DFT results

* fluorite-type strontium fluoride: r2SCAN0 computed Eg (direct) 10.31 eV, crystal density 4.35 g/cc, formation energy ΔEcp relative to the most competing phases -963 meV atom⁻¹ [measured: density 4.24 g/cm³ (fluorite)]